Computed values

1. cubic MgHfPtZn (space group F-43m): BEEF-vdW density of states N(E) averaged over approximately E_F ± 0.2 eV 0.485 states/eV per atom, Fermi velocity averaged over the Fermi surface 4.410 10⁵ m/s, Voigt–Reuss–Hill shear modulus 44.55 GPa, Young's modulus (Voigt–Reuss–Hill average) 118.7 GPa, C11 147.6 GPa, C12 103.5 GPa
2. cubic Pd3In (space group Pm-3m): r2SCAN density of states N(E) averaged over approximately E_F ± 0.2 eV 0.731 states/eV per atom, Fermi velocity averaged over the Fermi surface 3.844 10⁵ m/s